Calculated properties

Formula & Space group & Theory & Volume [Å³/atom] \\
\hline
In3 Sc1 Zr3 & P63/m & r2SCAN meta-GGA & 22.7 \\